Computed values

Ge(111) covered by 1 ML F (one per top Ge atom), etch step (*Ge)2GeF2 + HCl(g) → (*Ge)GeClF2 + *GeH (HCl breaking the Ge-Ge back bond; once the site has reacted with 1 F2), 1.25 nm² surface cell by RPBE//r²SCAN+rVV10 (remark: r2SCAN+rVV10 missed its lab check on barriers; an adsorbed atom starts beneath the surface; other bonds change too) => activation barrier (from the adsorbed state) 0.85 eV, transition-state energy (relative to the separated reactants) 1.04 eV, reverse barrier 0.58 eV, overall barrier (largest rise from any state to a later one) 1.04 eV